DFT results

With DFT-PBE, we obtain for pyrite-type PtBi2 in Pa-3 an electronic DOS in a window of about ±0.4 eV centered on the Fermi energy of 0.322 states/eV per atom.
Calculations on a thin film exposing the (0001) face of Al₃Cu₂ (about 10 Å thick, with Ir for the outermost Al) with DFT-PBEsol yield a work function φ of 4.82 eV.
Calculations on 2H-elemental silicon(101̄0) surface (6.6 Å film, hydrogen-capped) with HSEsol yield a CBM depth below vacuum of 3.42 eV.
Calculations on the (010) surface of AlInGa4As6 in Cm (12.2 Å film) with DFT (LDA) yield a calculated band-gap energy of 0.87 eV.
Calculations on copper(001) surface (7.1 Å film) with DFT-PBE (remark: doubtful: it includes the strain energy of another functional's geometry) yield a specific surface energy of 1.47 J m⁻². When Cu (fcc, Fm-3m) is measured, the mean surface energy is 1.7 J/m².
With DFT-PBEsol, we obtain for monoclinic CdZnMg₄O₆ in #8 a mean separation ⟨d⟩ between magnesium and its 4 closest neighbors of 1.974 Å and a mean separation ⟨d⟩ between cadmium and its 4 closest neighbors of 2.195 Å.
Calculations on monoclinic BiIn₂Ag₃O₆ in #12 with DFT-PBEsol yield a calculated width of the largest electronic gap close to E_F of 1.853 eV and a calculated ε(lowest unoccupied) − ε(highest occupied) of 1.853 eV.
With PBE+D3(BJ), we obtain for a two-dimensional crystal of trigonal ordered InSe₀.₅S₀.₅ in #156 (1 layer) a calculated band-gap energy of 1.72 eV.
Calculations on hexagonal dirubidium carbonate(101̄1) surface in #193 (6.1 Å film) with DFT-r2SCAN yield a calculated band-gap energy of 2.99 eV.
With DFT-PBEsol, we obtain for trigonal Zr₃C₂N(101̄0) surface in #162 (9.7 Å film) an average nearest-neighbor distance ⟨d_NN⟩ of 2.206 Å, a distance between the top and bottom atomic planes of the slab of 8.036 Å and a shortest interatomic distance of 2.082 Å.
With DFT-r2SCAN, we obtain for zinc-blende Si₀.₅Ge₀.₅ a V/N of 21.5 Å³/atom.
Calculations on orthorhombic PtZrSi₂(100) surface in #31 (6.1 Å film) with PW91 yield a work function φ of 4.16 eV.